{"compound": "Al2In2Sc3Zr", "space_group": "I4mm", "method": "PBEsol", "density of states within about 0.4 eV of the Fermi energy [states/eV per atom]": 0.826, "shear modulus (VRH average) [GPa]": 50.42, "aggregate Young's modulus Y (VRH) [GPa]": 126.1, "highest phonon frequency at q = 0 for the cell used in the calculation [cm^-1]": 294.2, "ΔH_mix relative to Zr2InAl (P4/mmm) and Sc2InAl (P4/mmm) [meV per atom]": 10.73, "polycrystalline Poisson's ratio ν (Hill average)": 0.251}
{"compound": "AgGaZr", "space_group": "Amm2", "method": "rev-vdW-DF2", "density of states within about 0.4 eV of the Fermi energy [states/eV per atom]": 0.643}
{"compound": "CGeSi5Sn", "space_group": "Pmm2", "method": "LAK", "density of states within about 0.4 eV of the Fermi energy [states/eV per atom]": 0.067}
{"compound": "BaAg2AlSn", "space_group": "Imm2", "method": "PBEsol", "longitudinal wave velocity of the polycrystalline aggregate [km/s]": 3.498, "polycrystalline shear wave velocity [km/s]": 1.701, "Debye temperature from elastic constants [K]": 196.2}
{"compound": "Pb3Se2Sn3Te4", "space_group": "C2/m", "method": "r2SCAN", "E_f [eV atom⁻¹]": -0.4}
{"compound": "NiAlP", "space_group": "F-43m", "method": "r2SCAN+rVV10", "volume [Å^3/atom]": 13}
{"compound": "Hf3InTi2", "space_group": "Cmmm", "method": "r2SCAN", "lowest optical phonon frequency at Γ (imaginary shown as negative) [cm^-1]": 98.41}
{"compound": "CoLi2O4Sn", "space_group": "P2/m", "method": "HSE06", "D_calc [g/cm3]": 5.362, "average nearest-neighbor distance [Å]": 2.087, "a-axis length [Å]": 5.197, "lattice parameter b [Å]": 3.056, "unit cell dimension c [Å]": 5.301, "β angle of the conventional unit cell [degrees]": 109.9}